First-principles data

Compound & Space group & System & Theory & Remark & Result & experimental value \\
\hline
SrMg intermetallic & Pm-3m & at a pressure of 4 GPa & DFT (PBE) & - & a 3.977 angstrom; density ρ 2.955 g/cc; average distance from each atom to its closest neighbor 3.444 angstrom; shortest center-to-vertex distance in the Sr coordination polyhedron 3.444 angstrom; longest center-to-vertex distance in the Sr coordination polyhedron 3.444 angstrom; volumetric strain -14.15 % & - \\
titanium tungsten nitride TiWN$_{2}$ & P-6m2 & (0001) in-plane biaxial strain of +2% & DFT (PBEsol) & - & mean magnitude of the group velocity on the Fermi surface 2.837 10⁵ m/s; strain energy 16.44 meV atom⁻¹; average in-plane normal stress (+ tensile, − compressive) 13.43 GPa & - \\
lutetium pyrosilicate (Lu$_{2}$Si$_{2}$O$_{7}$) & Fd-3m & - & DFT (PBEsol) & - & elastic stiffness constant C$_{44}$ 138.6 GPa; Poisson's ratio (Hill) 0.251; longitudinal acoustic velocity (polycrystalline average) 7.422 km s⁻¹; v$_{t}$ (polycrystal) 4.282 km s⁻¹; Debye temperature from elastic constants 661.3 K & - \\
Pd3Cu3Sn2 & R-3m & - & PW91 & doubtful: it includes the strain energy of another functional's geometry & E$_{f}$ -0.20 eV atom⁻¹ & - \\
gallium aluminum nitride Ga$_{3}$AlN$_{4}$ & Pm & (001) in-plane biaxial strain of +2% & HSE06@PBE & - & theoretical band-gap energy 3.37 eV & Al0.25Ga0.75N (alloy, amorphous): optical gap 4.1 eV (film, from transmission cutoff near 300 nm, UV-visible transmission) \\
InGaAs2 & P3m1 & -1.5% biaxial strain in the (0001) plane & PET-OMat-S (machine-learned potential) & - & wavenumber of the lowest-lying optical phonon at the Brillouin zone centre (negative if imaginary) 43.36 cm-1 & - \\
AlB$_{2}$P$_{3}$ & Imm2 & - & DFT (PBEsol) & - & v$_{t}$ (polycrystal) 5.784 km s⁻¹; Debye temperature from elastic constants 787.1 K & - \\
Al$_{4}$As$_{3}$Sb & P-43m & - & DFT (PBEsol) & - & K$_{0}$ 67 GPa & - \\
Ge$_{2}$SSe$_{3}$ & P3m1 & - & r2SCAN+D3(BJ)+SOC & - & electronic density of states near the Fermi level (within about 0.2 eV) 0.135 states/eV per atom & - \\
niccolite (nickel arsenide) & - & (0001) in-plane biaxial strain of -2.4% & SevenNet-0 (machine-learned potential) & - & strain energy 10.05 meV atom⁻¹; average in-plane normal stress (+ tensile, − compressive) -4.614 GPa & - \\
O$_{8}$SiSn$_{3}$ & Cmmm & - & DFT (PBE) & without LO-TO splitting & highest-frequency Γ mode without LO–TO splitting 755 cm-1 & - \\
MnZn4S5 & P3m1 & -0.8% biaxial strain in the (11-20) plane & DFT (PBE) & - & total magnetic moment per atom 0.50 Bohr magnetons per atom & - \\
lanthanum iron aluminum oxide La$_{2}$FeAlO$_{6}$ & P4/mmm & - & PET-OMat-S (machine-learned potential) & - & wavenumber of the lowest-lying optical phonon at the Brillouin zone centre (negative if imaginary) -111.3 cm-1 & - \\
Au$_{3}$S$_{2}$TaTe$_{2}$ & Cmm2 & - & DFT (r2SCAN) & - & E$_{f}$ -0.35 eV atom⁻¹ & - \\
hafnium zirconium chromium fluoride HfZr$_{2}$CrF$_{12}$ & R-3m & (0001) in-plane biaxial strain of +1.2% & DFT (PBEsol) & - & total magnetic moment per atom 0.19 Bohr magnetons per atom & - \\
W4S3Se5 & P3m1 & +0.75% uniaxial strain along [0001] & r2SCAN+D3(BJ) & - & directional harmonic mean hole mass ⟨1/m$_{h}$*⟩⁻¹ 0.829 m_0; strain energy 0.127 meV atom⁻¹; uniaxial stress (tension positive) 0.382 GPa & - \\